Calculated properties

| formula | space group | method | magnetization M [Bohr magnetons per atom] |
|---|---|---|---|
| K<sub>6</sub>Cu<sub>6</sub>AlF<sub>21</sub> (potassium copper aluminum fluoride) | R-3 | DFT-r2SCAN | 0.00 |
| Li3Mg2Hg2 | R-3m | DFT-r2SCAN | 0.00 |